HSE predicts that Ho2PaRb2Se6 [#12] (remark: 4f levels left out) has a calculated direct band gap of 2.12 eV.